{"compound": "Si₂ON₂", "space_group": "Cmc2₁", "method": "r2SCAN", "maximum squared thickness-shear coupling factor [%]": 0.9, "largest thin-film piezoelectric coefficient e31,f [C m⁻²]": 0.29, "highest piezoelectric harvester figure of merit [GPa]": 1.7}